4H-silicon carbide, P_Si-V_C pair, 4H polytype, charge +2, spin 1/2, on the quasi-cubic site of C and the quasi-cubic site of Si, about C3v symmetry, nucleus: C with 4 Si at 1.87 to 1.89 Å, 4.34 Å from the atom with the most spin, mean of 6 alike by PBEsol on HSE06 geometries → isotropic ¹³C hyperfine coupling constant 2.72 MHz, ¹³C anisotropic hyperfine parameter b (A∥ = a + 2b) 0.75 MHz, spin density integrated over the atom's Voronoi cell 0.007 electrons